At the r2SCAN level, Mg3Sr4 (space group #191) shows a closest Mg–Mg contact distance of 3.36 Å and a closest Sr–Sr contact distance of 3.46 Å.